* Nb₃SBr₇ (P3m1): rVV10 volume 25.8 Å³/atom
* calcium lead tin oxide Ca₂PbSnO₆ (P2₁/c), (010)-oriented surface, 11.6 Å film: AM05 (remark: doubtful: it includes the strain energy of another functional's geometry) surface energy 1.14 J/m2
* Hf₅Co₄Pd intermetallic (P4/mmm), neutral palladium-on-hafnium antisite defect (Pd_Hf) (site 1 of 3), 40-atom cell, from the pure elements: MACE-MPA-0 (machine-learned potential) formation energy -0.11 eV
* IrB (Cmcm), Mn substituting for Ir, 1 in 16: BEEF-vdW density of states within about 0.4 eV of the Fermi level 0.174 states/eV per atom
* kyanite (Al₂SiO₅), substitutional copper on the silicon site (Cu_Si) (site 2 of 2), 1 in 8: r2SCAN+D4 (remark: doubtful: the cell isn't fully relaxed) calculated widest gap near the Fermi level 5.269 eV, calculated gap between filled and empty levels 0.632 eV [experiment: undoped Al2SiO5 (kyanite, P-1): band gap = 9.4 eV (300 K, normal-incidence specular reflectance)]
* CaTaPd₆ intermetallic (P4/mmm): r2SCAN meta-GGA lattice constant a 3.997 Å, lattice constant c 8.050 Å
* Rb₂CaCl₂I₂ (I4/mmm): HSE06 hybrid DFT calculated widest gap near the Fermi level 5.197 eV, calculated gap between filled and empty levels 5.197 eV
* 3C-SrIrO₃, (100)-oriented surface, 11.2 Å film: DFT (PBEsol) (remark: doubtful: the cells may differ in a second way, such as a distortion that only some of them made, so their differences needn't come from the stated change) surface energy 1.23 J/m2
* CaTlBr3 (P21/m), sheet, 2 layers: r2SCAN+rVV10 cleavage energy 0.27 J/m2
* TiNb₅Co₃Ni₃ intermetallic (Imm2): r2SCAN meta-GGA formation energy -0.12 eV/atom
* MoOI3Cl (Cm): r2SCAN+rVV10 (remark: doubtful: the cell and its end members may not have kept one structure) energy of mixing from MoOCl4 and MoOI4 in the I4 structure 8.984 meV/atom
* MnTe₂S₆ (C2/m), neutral fluorine in an interstitial position (Fᵢ), 27-atom cell: PBEsol+DMFT largest lasting moment of a d shell in the paramagnet 4.031 μB, largest instantaneous moment of a d shell 4.143 μB